| Formula | System | Functional | Remark | Shortest edge of the pseudocubic cell [Å] | Middle edge of the pseudocubic cell [Å] | Longest edge of the pseudocubic cell [Å] |
|---|---|---|---|---|---|---|
| P42/nmc tetragonal Hf₀.₅Zr₀.₅O₂, La on 12.5% of cation sites, compensating O vacancies on 3.12% of O sites | εxx = εyy = 0% referred to the polar phase's (001) plane, this phase's own lowest-energy orientation, one SQS realization, Hf₁₄Zr₁₄La₄O₆₂ | r2SCAN+rVV10 | not checked against measurements; the tetragonal cell is distorted, and is tetragonal only on average | 5.112 | 5.153 | 5.287 |
| antipolar orthorhombic (Pbca) HfO2 with Al on 12.5% of the cation sites and compensating vacancies on 3.12% of the O sites, with the dopants clustered on neighbouring sites | stress-free, Hf28Al4O62 cell | PBEsol | not checked against measurements | 4.950 | 4.984 | 5.187 |
| monoclinic (P21/c) ZrO2 with Zn on 3.12% of the cation sites and compensating vacancies on 1.56% of the O sites | clamped to the polar phase's (001) plane at -2% biaxial strain, in its own lowest orientation, one quasi-random Zr31ZnO63 cell | r2SCAN+rVV10 | not checked against measurements | 4.957 | 5.158 | 5.367 |
| ZrO₂ with the monoclinic P21/c structure, Sc acceptors on 12.5% of the cation sublattice, O-site vacancies (3.12%) providing charge compensation | fully relaxed, single Zr₂₈Sc₄O₆₂ SQS | r2SCAN+rVV10 | not checked against measurements | 5.152 | 5.196 | 5.301 |
| P42/nmc tetragonal Hf₀.₅Zr₀.₅O₂, Bi on 18.8% of cation sites, compensating O vacancies on 4.69% of O sites | fully relaxed, single Hf₁₃Zr₁₃Bi₆O₆₁ SQS | r2SCAN+rVV10 | not checked against measurements; the tetragonal cell is distorted, and is tetragonal only on average | 5.165 | 5.172 | 5.201 |
| tetragonal (P42/nmc) ZrO2 with Y on 6.25% of the cation sites, Ge on 3.12% of the cation sites and compensating vacancies on 1.56% of the O sites | stress-free, one quasi-random Zr29Y2GeO63 cell | r2SCAN | not checked against measurements | 5.110 | 5.110 | 5.192 |
| antipolar orthorhombic (Pbca) HfO2 with Co on 6.25% of the cation sites and compensating vacancies on 3.12% of the O sites | stress-free, one quasi-random Hf30Co2O62 cell | LDA | not checked against measurements | 4.936 | 5.016 | 5.163 |
| (Gd, Nb) co-doped monoclinic ZrO₂ (P21/c) with 6.25% Gd and 6.25% Nb on the cation sites | fully relaxed, single Zr₂₈Gd₂Nb₂O₆₄ SQS | LDA | not checked against measurements | 5.093 | 5.196 | 5.242 |
| antipolar orthorhombic (Pbca) ZrO2 with Al on 9.38% of the cation sites and V on 9.38% of the cation sites | stress-free, one quasi-random Zr26Al3V3O64 cell | r2SCAN+rVV10 | not checked against measurements | 4.980 | 5.063 | 5.217 |
| antipolar orthorhombic (Pbca) ZrO₂ co-doped with 6.25 cat.% La and 6.25 cat.% Ta | fully relaxed, single Zr₂₈La₂Ta₂O₆₄ SQS | PBEsol | not checked against measurements | 5.058 | 5.103 | 5.262 |
| tetragonal (P42/nmc) HfO2 with Al on 6.25% of the cation sites and Ta on 6.25% of the cation sites | clamped to the polar phase's (001) plane at +2% biaxial strain, in its own lowest orientation, one quasi-random Hf28Al2Ta2O64 cell | PBEsol | not checked against measurements; the tetragonal cell is distorted, and is tetragonal only on average | 5.018 | 5.080 | 5.334 |
| (In, Nb) co-doped monoclinic HfO₂ (P21/c) with 6.25% In and 6.25% Nb on the cation sites | fully relaxed, single Hf₂₈In₂Nb₂O₆₄ SQS | PBEsol | not checked against measurements | 5.095 | 5.173 | 5.272 |